{"formula": "L10 FePd", "sg": "P4/mmm", "case": "no spin", "xc": "vdW-DF-C09", "remark": "doubtful: it includes the strain energy of another functional's geometry", "total energy with respect to the ferromagnetically initialised solution [meV per Fe atom]": 752.5}
{"formula": "SbFeO3", "sg": "R3c", "case": "antiferromagnetic order between adjacent (0001) planes", "xc": "DFT-LDA", "remark": "doubtful", "total energy with respect to the ferromagnetically initialised solution [meV per Fe atom]": -114.5}
{"formula": "Fe (iron)", "sg": "Im-3m", "case": "antiferromagnetic order between adjacent (001) planes", "xc": "rSCAN", "remark": "doubtful: it includes the strain energy of another functional's geometry", "total energy with respect to the ferromagnetically initialised solution [meV per Fe atom]": 1001}
{"formula": "NbFePb2O6", "sg": "Pmm2", "case": "non-spin-polarized", "xc": "DFT (r2SCAN)", "remark": "doubtful: it includes the strain energy of another functional's geometry", "total energy with respect to the ferromagnetically initialised solution [meV per Fe atom]": 1291}
{"formula": "FeTa2O6", "sg": "P42/mnm", "case": "no spin", "xc": "hybrid DFT (HSE06)", "remark": "doubtful: it includes the strain energy of another functional's geometry", "total energy with respect to the ferromagnetically initialised solution [meV per Fe atom]": 2047}
{"formula": "η-diiron carbide", "case": "antiferromagnetic order between adjacent (001) planes", "xc": "MS2", "remark": "doubtful: it includes the strain energy of another functional's geometry", "total energy with respect to the ferromagnetically initialised solution [meV per Fe atom]": 79.10}
{"formula": "SnFe3", "sg": "P63/mmc", "case": "antiferromagnetic order between adjacent (0001) planes", "xc": "DFT-LDA", "remark": "doubtful: it includes the strain energy of another functional's geometry", "total energy with respect to the ferromagnetically initialised solution [meV per Fe atom]": 147.9}
{"formula": "calcite-type FeBO3", "sg": "R-3c", "case": "no spin", "xc": "DFT (r2SCAN)", "remark": "doubtful", "total energy with respect to the ferromagnetically initialised solution [meV per Fe atom]": 1161}